Computed values

At the DFT (r2SCAN) level, a self-trapped electron in Li2PtH6 (Fm-3m) (remark: no self-trapped carrier was found) shows an energy gain upon self-trapping of 0.00 eV. At the DFT (r2SCAN) level, interstitial magnesium diffusion in calcium fluoride (CaF₂) (No. 225) (fluorite-type, 2+ charge state) shows a migration barrier for 3D diffusion of 2.09 eV. According to DFT (r2SCAN), a (001) slab of Fe₂CoAl intermetallic (No. 71) (Fe termination above Fe and, on the other side, CoAl termination above Fe) has a surface energy averaged over both terminations of 2.34 J/m^2 and an average of the principal surface stresses (mean of both faces, tension positive) of 1.7 N/m. At the DFT (r2SCAN) level, a (001) slab of lanthanum ruthenium aluminum boride (LaRu₂Al₂B) (No. 123) (half a layer of La termination above Al) shows an outward shift δz of outer La atoms with respect to mid-slab of -0.32 angstrom. According to DFT (r2SCAN), Bi12NiO20 (I23) has a DOS at the Fermi level (SOC included) of 0.06 per eV per atom. At the hybrid DFT (HSE06) level, the (010) surface of Mg3HgSe4 (Pmn21) (ending in MgHgSe2 over Mg2Se2, from the bulk band edges) shows an E_vac − E_CBM of 4.2 eV. According to r2SCAN+rVV10, a self-trapped hole (STH) in cubic K₃Sb (No. 225) (remark: no self-trapped carrier was found) has an energy gain upon self-trapping of 0.00 eV. At the hybrid DFT (HSE06) level, a (100)-oriented Cu₂S₃Si surface (No. 36) (CuS termination above SiS, from the bulk band edges) shows an E_vac − E_CBM of 3.3 eV. According to DFT (r2SCAN), a (001) slab of strontium rhodium tin antimonide (Sr₂Rh₄Sn₃Sb) (No. 115) (Rh termination above SnSb) has a work function φ of 4.4 eV. According to CCSD(T) embedded in RPA+, interstitial hydrogen diffusion in tin oxide (SnO₂) (rutile, 1+ charge state) (remark: this method missed its lab check) has a diffusion barrier along [0 0 1] of 0.84 eV. According to DFT (r2SCAN), a (100) slab of W₂Ga₅ intermetallic (No. 127) (half a layer of Ga termination above Ga and W) has a direction-averaged surface stress (tensile positive) of 2.2 N/m. At the r2SCAN with HSE06 band edges level, Si on Mg's site in Mg2SiSe4 (Pnma) (site 4a at 0 0 0) shows an E(+/2+) - E_VBM of 0.95 eV, an E_CBM - E(+/2+) of 2.12 eV, an E(0/+) - E_VBM of 1.30 eV and an E_CBM - E(0/+) of 1.76 eV.